Calculations on TiCuSiAs (#129) with PBEsol yield a bulk modulus B of 138 GPa.

With r²SCAN's bands fitted to HSE06's (without spin-orbit coupling), we obtain for MgZnSi2As4 (#82) (temperature: 600, bands: hse06, carriers: holes, doping: 19) a HSE06 energy gap Eg of the underlying band structure of 1.81 eV.

Calculations on the (20-21) surface of Nb2Mn3Al (P63/mmc) with r²SCAN yield a surface energy σ of 2.3 J/m².

Calculations on Sr2RuTaO6 (P4/mmm) with r²SCAN (remark: the magnetic order is undecided) yield a magnetization M of 0.1 Bohr magnetons per atom.

With r²SCAN+rVV10, we obtain for Cd2SnSiAs4 (#82) a ρ_calc of 5.41 g/cc, a formation energy with respect to competing phases of 3 meV/atom and an E_coh per atom of 3.07 eV/atom.

With strained cells' levels (r²SCAN, without spin-orbit coupling), we obtain for In2SbP (I-42d) a DP constant for holes of 1.6 eV.

With r²SCAN+rVV10, we obtain for Bi3MgO6 (#148) a volume per atom of 15 A^3/atom.

With r²SCAN, we obtain for Mg2HgN2 (#139) a bulk modulus B of 116 GPa.

With HSE06, we obtain for CoP2O6 (#15) a calculated minimum vertical gap between the valence and conduction bands of 4.91 eV.

With LDA, we obtain for the (110) surface of Hg2SeS (#115) an E_vac − E_VBM of 5.5 eV.

Calculations on Gd2Ni2Al (Immm) with r²SCAN yield an enthalpy of formation of -0.5 eV/atom.

Calculations on hexagonal perovskite Ba5Ta4O15 with HSE06 yield a calculated minimum vertical gap between the valence and conduction bands of 4.67 eV, a calculated electronic band gap Eg with SOC included of 4.54 eV, a ρ_calc of 7.96 g/cc and a formation energy with respect to competing phases of -22 meV/atom. As measured, Ba5Ta4O15 (P-3m1) has an optical gap of 4.06 eV (undoped).

With r²SCAN, we obtain for Sc6ZnTe2 (#189) a magnetization M of 0.0 Bohr magnetons per atom.

Calculations on the (101) surface of SrPtCd (#62) with r²SCAN yield a surface energy σ of 0.8 J/m².

With r²SCAN+rVV10, we obtain for LiZnGaSe3 (#8) a ρ_calc of 4.62 g/cc, a formation energy with respect to competing phases of 17 meV/atom and an E_coh per atom of 3.36 eV/atom.

Calculations on ZrWO4 (#13) with derived from Berry phases for the Born charges (r²SCAN+U) yield a maximum principal value of the tungsten Born effective charge tensor of 5.83 e.